Simulation summary

Crystal	Symmetry	Functional	Remark	Formation energy referenced to the Fm-3m phases of InN and NbN [meV atom⁻¹]
cubic Nb<sub>3</sub>InN<sub>4</sub>	Pm-3m	PET-OMAD-S (machine-learned potential)	doubtful: the cell and its end members may not have kept one structure	192.8